rVV10 run on Pt3TeS4Se [R3] finished: E_form = -0.4 eV atom⁻¹
RPA@r2SCAN run on LiCu2SbS4 [I-42m] finished: E_form = -0.6 eV atom⁻¹
r2SCAN+rVV10 run on CoNi5Al2 [I4/mmm] finished: E_form = -0.4 eV atom⁻¹
PBEsol run on Ba2TiMnO6 [Fm-3m] (remark: not the ground state) finished: E_form = -2.8 eV atom⁻¹
PBEsol run on Co4Hf3Ga [Im-3m] finished: E_form = -0.4 eV atom⁻¹
optB88-vdW run on VPd3 [Pm-3m] (remark: not the ground state) finished: E_form = -0.2 eV atom⁻¹
PBEsol+D3(BJ) run on CuAl5O8 [F-43m] finished: E_form = -2.8 eV atom⁻¹
LDA run on KAlS2 [P-4m2] finished: E_form = -1.3 eV atom⁻¹
r²SCAN run on Ag2ZnPbTe4 [I-42m] finished: E_form = -0.2 eV atom⁻¹
HSE06 run on Ba2RuSnO6 [P4/mmm] (remark: doubtful) finished: E_form = -2.0 eV atom⁻¹
r²SCAN run on MgAl2SnO6 [R3] finished: E_form = -2.8 eV atom⁻¹
MACE-MPA-0 (machine-learned potential) run on CaNi2PtAl2 [Cmmm] finished: E_form = -0.7 eV atom⁻¹
HSE06 run on CdSn2I6 [C2/m] (remark: doubtful: it includes the strain energy of another functional's geometry) finished: E_form = -0.7 eV atom⁻¹
mBEEF run on V2IrC [R-3m] (remark: doubtful: it includes the strain energy of another functional's geometry) finished: E_form = -0.6 eV atom⁻¹
TPSS run on Li5Ni [P-62m] finished: E_form = 0.1 eV atom⁻¹
OFR2 run on TaNiSi [P-6m2] finished: E_form = -0.5 eV atom⁻¹
r2SCAN+D3(BJ)-ATM run on Rb2Li2ThO4 [C2/m] finished: E_form = -2.5 eV atom⁻¹
PBEsol run on LiTiPdAl [F-43m] finished: E_form = -0.6 eV atom⁻¹
HSE06 run on NaZnAs [P6_3mc] (remark: doubtful: it includes the strain energy of another functional's geometry) finished: E_form = -0.5 eV atom⁻¹
MACE-MPA-0 (machine-learned potential) run on SrAgNiZn [R3m] finished: E_form = -0.1 eV atom⁻¹
optB88-vdW run on ScCuOS [R-3m] (remark: doubtful: it includes the strain energy of another functional's geometry) finished: E_form = -2.1 eV atom⁻¹
r²SCAN run on NbWB2 [Amm2] finished: E_form = -0.6 eV atom⁻¹
BEEF-vdW run on Ag2CuAl [P2/m] finished: E_form = 0.0 eV atom⁻¹
SCAN run on Sc4MoAl3 [I4/mmm] (remark: doubtful: it includes the strain energy of another functional's geometry) finished: E_form = -0.4 eV atom⁻¹